Computed values

Q: What does PBEsol+D3(BJ) give for orthorhombic Cd3SeTe2 in Imm2, no. 44 (+2.25% isotropic strain within the (001) plane)?
A: The mean electron effective mass is 0.05 m_e.

Task: estimate the PBE+D3(BJ) result for monoclinic SnGeSi6O16 in C2, no. 5 (+2% isotropic strain within the (010) plane).
Answer: mean electron effective mass 0.81 m_e

Q: What does PBE give for orthorhombic magnesium cobaltite in Pmmn, no. 59 (under biaxial strain of -3.6% in the (100) plane, other dimensions fixed)?
A: The mean electron effective mass is 1.11 m_e.

Q: What does LDA give for orthorhombic indium sesquioxide in Pbcn, no. 60 (+0.5% isotropic strain within the (001) plane)?
A: The mean electron effective mass is 0.13 m_e.
Experimentally, unstrained In2O3 (Ia-3) has an electron mass of 0.3 m_e (density-of-states).

Q: What does PBE+D3(BJ) give for orthorhombic silicon dioxide in Pna21, no. 33 (ε_[001] = +1.2%, uniaxial)?
A: The mean electron effective mass is 0.53 m_e.
Measurements on SiO2 (amorphous) find an electron mass of 0.5 m_e (film, tunnelling effective mass, thermally grown thin oxide, Fowler-Nordheim tunnelling).

Q: What does PBEsol give for a sheet of Hf2ZrTi2S10 (+0.5% uniaxial strain in its plane, at right angles to a shortest lattice vector) (remark: doubtful)?
A: The mean electron effective mass is 0.48 m_e.

Q: What does r2SCAN give for monoclinic Cu2ScAlO4 in C2/m, no. 12 (ε_[010] = +0.5%, uniaxial)?
A: The mean electron effective mass is 0.67 m_e.

Q: What does PBEsol give for tetragonal Al2AsSb in P-4m2, no. 115?
A: The mean electron effective mass is 0.13 m_e.

Q: What does PBEsol give for orthorhombic Sn2S3Se in Imm2, no. 44 (ε_[100] = +1.2%, uniaxial)?
A: The mean electron effective mass is 0.37 m_e.

Q: What does PBE give for TlGaSTe in Pm?
A: The mean electron effective mass is 0.22 m_e.

Q: What does PBE give for orthorhombic Pb2TiSnO6 in Pmm2, no. 25?
A: The mean electron effective mass is 0.61 m_e.

Q: What does BLYP give for SrCaTi2O6 in I-42m (-3.6% biaxial strain in the (001) plane, other dimensions held) (remark: doubtful)?
A: The mean electron effective mass is 0.89 m_e.